formula & case & functional & remark & result \\
\hline
[Pb(C$_3$H$_4$N$_2$)(OH)(H$_2$O)$_2$]⁺(aq) & distorted seesaw, singlet, ligand bound by 1 ring N, protonated at ring N; ligand, in any protonation state: pyrazole & ωB97M-V/SMD//B3LYP-D4 with no outer waters & - & HOMO energy -9.745 eV; lowest unoccupied MO energy (orbital may be spatially diffuse) 0.679 eV; solvation free energy (continuum model) -295.4 kJ/mol; dipole moment μ about the centre of mass 5.61 D \\
[Zn(NH$_3$)(OH)(H$_2$O)$_3$]⁺(aq) & trig. bipyramidal, 2S + 1 = 1 & ωB97M-V/SMD//B3LYP-D4 with no outer waters & - & HOMO energy -10.225 eV; lowest unoccupied MO energy (orbital may be spatially diffuse) 0.524 eV; solvation free energy (continuum model) -378.4 kJ/mol; dipole moment μ about the centre of mass 12.76 D \\
C$_{10}$H$_{17}$N$_2$O$_8$⁺(aq) & singlet, protonated at amine N ×2 and carboxyl O ×3; ligand, in any protonation state: ethylenediaminetetraacetate & ωB97M-V/SMD//B3LYP-D4 with no outer waters & - & HOMO energy -10.214 eV; lowest unoccupied MO energy (orbital may be spatially diffuse) 0.750 eV; solvation free energy (continuum model) -438.7 kJ/mol; dipole moment μ about the centre of mass 21.06 D \\
[Y(C$_6$H$_4$O$_2$)(H$_2$O)$_7$]⁺(aq) & capped square antiprismatic, singlet, ligand bound by 2 phenolic O; ligand, in any protonation state: catecholate & ωB97M-V/SMD//B3LYP-D4 with no outer waters & - & HOMO energy -7.245 eV; lowest unoccupied MO energy (orbital may be spatially diffuse) 0.435 eV; solvation free energy (continuum model) -406.2 kJ/mol; dipole moment μ about the centre of mass 21.03 D \\
N$_2$H$_5$⁺(aq) & singlet, protonated at amine N; ligand, in any protonation state: hydrazine & ωB97M-V/SMD//B3LYP-D4 with no outer waters & - & HOMO energy -11.223 eV; lowest unoccupied MO energy (orbital may be spatially diffuse) 1.131 eV; solvation free energy (continuum model) -336.1 kJ/mol; dipole moment μ about the centre of mass 3.94 D \\
[Pt(NO$_3$)(H$_2$O)$_3$]⁺(aq) & square planar, singlet, ligand bound by 1 O; ligand, in any protonation state: nitrate & ωB97M-V/SMD//B3LYP-D4 with no outer waters & - & HOMO energy -10.175 eV; lowest unoccupied MO energy (orbital may be spatially diffuse) 0.179 eV; solvation free energy (continuum model) -387.1 kJ/mol; dipole moment μ about the centre of mass 16.91 D \\
aqueous [MnF3(OH)]²⁻ & tetrahedral, sextet & ωB97M-V/SMD//B3LYP-D4 with no outer waters & - & HOMO energy -8.269 eV; lowest unoccupied MO energy (orbital may be spatially diffuse) 0.925 eV; solvation free energy (continuum model) -889.5 kJ/mol; dipole moment μ about the centre of mass 2.23 D \\
[Mg(HPO$_4$)(H$_2$O)$_5$] (solvent: water) & octahedral, singlet, ligand bound by 1 phosphoryl O, protonated at phosphoryl O; ligand, in any protonation state: phosphate & ωB97M-V/SMD//B3LYP-D4 with no outer waters & - & HOMO energy -9.587 eV; lowest unoccupied MO energy (orbital may be spatially diffuse) 0.489 eV; solvation free energy (continuum model) -345.0 kJ/mol; total dipole moment 26.39 D \\
[Ru(H$_2$O)$_6$]³⁺(aq) & six-coordinate octahedral, total spin 1/2 & ωB97M-V/SMD//B3LYP-D4 with no outer waters & - & HOMO energy -10.667 eV; lowest unoccupied MO energy (orbital may be spatially diffuse) -1.834 eV; solvation free energy (continuum model) -1990.6 kJ/mol; dipole moment μ about the centre of mass 0.03 D \\
[RuF(H2O)5]²⁺ complex in water & octahedral, spin multiplicity 2 & ωB97M-V/SMD//B3LYP-D4 with no outer waters & - & HOMO energy -10.021 eV; lowest unoccupied MO energy (orbital may be spatially diffuse) -1.236 eV; solvation free energy (continuum model) -1035.8 kJ/mol; dipole moment μ about the centre of mass 13.14 D \\
[In(C$_2$H$_8$N$_2$)(H$_2$O)$_4$]³⁺(aq) & octahedral, singlet, ligand bound by 2 amine N; ligand, in any protonation state: ethylenediamine & ωB97M-V/SMD//B3LYP-D4 with no outer waters & - & HOMO energy -11.427 eV; lowest unoccupied MO energy (orbital may be spatially diffuse) -0.068 eV; solvation free energy (continuum model) -1839.3 kJ/mol; dipole moment μ about the centre of mass 5.47 D \\
aqueous [Ag(OH)2]⁻ & linear, singlet & ωB97M-V/SMD//B3LYP-D4 with no outer waters & - & HOMO energy -8.925 eV; lowest unoccupied MO energy (orbital may be spatially diffuse) 0.813 eV; solvation free energy (continuum model) -292.8 kJ/mol; dipole moment μ about the centre of mass 2.67 D \\
aqueous [B(C$_2$H$_3$O$_2$)(OH)$_3$]⁻ ion & tetrahedral, singlet, ligand bound by 1 carboxyl O; ligand, in any protonation state: acetate & ωB97M-V/SMD//B3LYP-D4 with no outer waters & - & HOMO energy -10.129 eV; lowest unoccupied MO energy (orbital may be spatially diffuse) 0.839 eV; solvation free energy (continuum model) -288.7 kJ/mol; dipole moment μ about the centre of mass 7.53 D \\
[MoOF$_2$(OH)(H$_2$O)$_2$] (solvent: water) & distorted O$_h$, 2S+1 = 2 & ωB97M-V/SMD//B3LYP-D4 with no outer waters & a structure keeps a stray imaginary mode & HOMO energy -9.011 eV; lowest unoccupied MO energy (orbital may be spatially diffuse) 0.071 eV; solvation free energy (continuum model) -179.5 kJ/mol; total dipole moment 14.89 D \\
aqueous-phase C$_2$H$_8$O$_7$P$_2$ & singlet, closed by a hydrogen bond from an acidic OH to another of its oxygens, protonated at alcohol O and phosphoryl O ×4; ligand, in any protonation state: 1-hydroxyethane-1,1-diphosphonate & ωB97M-V/SMD//B3LYP-D4 with no outer waters & - & HOMO energy -10.230 eV; lowest unoccupied MO energy (orbital may be spatially diffuse) 0.710 eV; solvation free energy (continuum model) -87.7 kJ/mol; total dipole moment 6.48 D \\
aqueous [Ag(C5H7O2)(H2O)] & linear, singlet, ligand bound by 1 C; ligand, in any protonation state: acetylacetonate & ωB97M-V/SMD//B3LYP-D4 with no outer waters & - & HOMO energy -8.716 eV; lowest unoccupied MO energy (orbital may be spatially diffuse) 0.383 eV; solvation free energy (continuum model) -118.9 kJ/mol; total dipole moment 13.32 D \\
Ni(C$_4$H$_{13}$N$_3$)(H$_2$O)$_3$²⁺ (aq) & octahedral, triplet, ligand bound by 3 amine N; ligand, in any protonation state: diethylenetriamine & ωB97M-V/SMD//B3LYP-D4 with no outer waters & - & HOMO energy -9.515 eV; lowest unoccupied MO energy (orbital may be spatially diffuse) 0.566 eV; solvation free energy (continuum model) -808.6 kJ/mol; dipole moment μ about the centre of mass 1.90 D \\
[Cd(H$_2$PO$_4$)(H$_2$O)$_5$]⁺(aq) & octahedral, singlet, ligand bound by 1 phosphoryl O, protonated at phosphoryl O ×2; ligand, in any protonation state: phosphate & ωB97M-V/SMD//B3LYP-D4 with no outer waters & - & HOMO energy -10.800 eV; lowest unoccupied MO energy (orbital may be spatially diffuse) 0.297 eV; solvation free energy (continuum model) -387.0 kJ/mol; dipole moment μ about the centre of mass 13.94 D \\
[Cu(CN)(H$_2$O)$_4$]⁺(aq) & square pyramidal, doublet, ligand bound by 1 C; ligand, in any protonation state: cyanide & ωB97M-V/SMD//B3LYP-D4 with no outer waters & - & HOMO energy -10.994 eV; lowest unoccupied MO energy (orbital may be spatially diffuse) -1.153 eV; solvation free energy (continuum model) -377.4 kJ/mol; dipole moment μ about the centre of mass 12.97 D \\
aqueous [Al(C4H4O4)(H2O)5]⁺ & octahedral, singlet, ligand bound by 1 carboxyl O; ligand, in any protonation state: succinate & ωB97M-V/SMD//B3LYP-D4 with no outer waters & - & HOMO energy -10.064 eV; lowest unoccupied MO energy (orbital may be spatially diffuse) 0.438 eV; solvation free energy (continuum model) -469.8 kJ/mol; dipole moment μ about the centre of mass 21.65 D \\
[Cu(N$_2$H$_4$)(H$_2$O)$_2$]⁺(aq) & T-shaped, singlet, ligand bound by 1 amine N; ligand, in any protonation state: hydrazine & ωB97M-V/SMD//B3LYP-D4 with no outer waters & - & HOMO energy -9.005 eV; lowest unoccupied MO energy (orbital may be spatially diffuse) 0.537 eV; solvation free energy (continuum model) -278.6 kJ/mol; dipole moment μ about the centre of mass 3.74 D \\
aqueous [Fe(H2P2O7)(H2O)4]⁺ & octahedral, sextet, ligand bound by 2 phosphoryl O, protonated at phosphoryl O ×2; ligand, in any protonation state: pyrophosphate & ωB97M-V/SMD//B3LYP-D4 with no outer waters & - & HOMO energy -11.146 eV; lowest unoccupied MO energy (orbital may be spatially diffuse) -1.941 eV; solvation free energy (continuum model) -432.6 kJ/mol; dipole moment μ about the centre of mass 22.57 D \\
Ru(HS)(H$_2$O)$_5$²⁺ (aq) & octahedral, doublet; ligand, in any protonation state: sulfide & ωB97M-V/SMD//B3LYP-D4 with no outer waters & - & HOMO energy -9.108 eV; lowest unoccupied MO energy (orbital may be spatially diffuse) -1.415 eV; solvation free energy (continuum model) -973.0 kJ/mol; dipole moment μ about the centre of mass 9.02 D \\
aqueous [SnF5(H2O)]⁻ & octahedral, singlet & ωB97M-V/SMD//B3LYP-D4 with no outer waters & - & HOMO energy -12.441 eV; lowest unoccupied MO energy (orbital may be spatially diffuse) 0.247 eV; solvation free energy (continuum model) -300.3 kJ/mol; dipole moment μ about the centre of mass 9.08 D \\
AlF(H$_2$O)$_5$²⁺ (aq) & singlet with an octahedral ligand arrangement & ωB97M-V/SMD//B3LYP-D4 with no outer waters & - & HOMO energy -12.737 eV; lowest unoccupied MO energy (orbital may be spatially diffuse) 0.251 eV; solvation free energy (continuum model) -1036.5 kJ/mol; dipole moment μ about the centre of mass 12.92 D \\
B(O$_2$)(OH)$_3$²⁻ (aq) & tetrahedral, singlet, ligand bound by 1 O; ligand, in any protonation state: peroxide & ωB97M-V/SMD//B3LYP-D4 with no outer waters & - & HOMO energy -7.695 eV; lowest unoccupied MO energy (orbital may be spatially diffuse) 0.981 eV; solvation free energy (continuum model) -1008.3 kJ/mol; dipole moment μ about the centre of mass 3.56 D \\
Ru(C$_3$H$_6$NO$_2$)(H$_2$O)$_4$²⁺ (aq) & octahedral, doublet, ligand bound by 1 amine N and 1 carboxyl O; ligand, in any protonation state: L-alaninate & ωB97M-V/SMD//B3LYP-D4 with no outer waters & - & HOMO energy -9.956 eV; lowest unoccupied MO energy (orbital may be spatially diffuse) -1.316 eV; solvation free energy (continuum model) -1021.0 kJ/mol; dipole moment μ about the centre of mass 20.92 D \\
aqueous [Au(H2O)4]³⁺ & square planar, singlet & ωB97M-V/SMD//B3LYP-D4 with no outer waters & - & HOMO energy -14.018 eV; lowest unoccupied MO energy (orbital may be spatially diffuse) -3.319 eV; solvation free energy (continuum model) -2178.4 kJ/mol; dipole moment μ about the centre of mass 3.90 D \\
aqueous [V(H2O)6]²⁺ & octahedral, quartet & ωB97M-V/SMD//B3LYP-D4 with no outer waters & - & HOMO energy -7.873 eV; lowest unoccupied MO energy (orbital may be spatially diffuse) 0.322 eV; solvation free energy (continuum model) -885.0 kJ/mol; dipole moment μ about the centre of mass 4.52 D \\
[Ir(NH$_3$)$_6$]⁴⁺ ion in water & six-coordinate octahedral, total spin 1/2 & ωB97M-V/SMD//B3LYP-D4 with no outer waters & - & HOMO energy -12.611 eV; lowest unoccupied MO energy (orbital may be spatially diffuse) -4.372 eV; solvation free energy (continuum model) -3222.0 kJ/mol; dipole moment μ about the centre of mass 0.22 D \\
aqueous [FeCl2(OH)(H2O)2] & distorted trigonal bipyramidal, sextet & ωB97M-V/SMD//B3LYP-D4 with no outer waters & - & HOMO energy -10.210 eV; lowest unoccupied MO energy (orbital may be spatially diffuse) -1.238 eV; solvation free energy (continuum model) -110.5 kJ/mol; total dipole moment 10.51 D \\
aqueous [Pt(C2H3O2)(H2O)3]⁺ & square planar, singlet, ligand bound by 1 carboxyl O; ligand, in any protonation state: acetate & ωB97M-V/SMD//B3LYP-D4 with no outer waters & - & HOMO energy -9.941 eV; lowest unoccupied MO energy (orbital may be spatially diffuse) 0.452 eV; solvation free energy (continuum model) -319.8 kJ/mol; dipole moment μ about the centre of mass 10.15 D \\